DFT results

1. Ni2Au in Fd-3m: r2SCAN meta-GGA magnetic polarization J 0.32 T, spin polarization at the Fermi level -58 %
2. Mn3CrTe4 in P-3m1: r2SCAN meta-GGA average QTAIM charge of Mn 0.99 e, average QTAIM charge of Cr 0.95 e, average QTAIM charge of Te -0.98 e